Compound, System, Theory, Remark, Result
a-HfO2 with a surface OH coverage of 6.7 per nm², "reaction O-H* + HfCpCl3 → O-HfCl3* + CpH (HfCpCl3 = trichloro(cyclopentadienyl)hafnium) at a full inhibitor layer of acetic acid (bound by AcOH + OH* → C2H3O2* + H2O; 6.7 per nm²), less one molecule per cell,, simulation cell cross-section 1.19 nm²", rev-vdW-DF2//r2SCAN+rVV10, "not checked against measurements; a lower path may exist; a surface atom is drawn up, over an unknown barrier; an unconfirmed saddle; one patch of a glass that a learned potential made; the top may be a constrained point on the way into the layer", "transition-state energy (relative to the separated reactants) 0.88 eV; activation barrier (from the adsorbed state) 1.83 eV; shift of the transition-state energy by the inhibitor (inhibited less uninhibited surface, each at its best site) 1.78 eV"
amorphous WO3 with 4.1 OH per nm² (a model of tungsten's native oxide), "reaction O-H* + MoO2Cl2 → O-MoO2Cl* + HCl at a full inhibitor layer of butylphosphonic acid (bound by BuPO3H2 + OH* → PC4H10O3* + H2O; 1.4 per nm²), less one molecule per cell,, 1.46 nm² cell, gas at 10 Pa", transition-state theory on r2SCAN+rVV10, "not checked against measurements; a lower path may exist; from a constrained structure, not a true saddle; one patch of a glass that a learned potential made; the constraint may raise the top; with estimated vibrations", "log10 of the net rate per site in s⁻¹, ignoring competing reactions (250 °C) -0.5; log10 of the net rate per site in s⁻¹, ignoring competing reactions (400 °C) -0.6; log10 of the net rate per site in s⁻¹, ignoring competing reactions (550 °C) -0.6"